DFT results

| Formula | Symmetry | Case | Functional | Result |
|---|---|---|---|---|
| monoclinic Y<sub>2</sub>GaIrW<sub>2</sub>O<sub>12</sub> | Pc | - | hybrid DFT (HSE06) | calculated least direct gap 2.42 eV |
| Sc3Ga4Al7 | C2/m | - | DFT (r2SCAN) | energy of formation -0.38 eV per atom |
| orthorhombic ThW<sub>2</sub>SiC | Cmcm | - | DFT (r2SCAN) | volume 16.9 Å³ per atom |
| rock-salt TiC | Fm-3m | (100) facet, slab: large | RPBE | adsorption energy of H by RPBE -0.39 eV |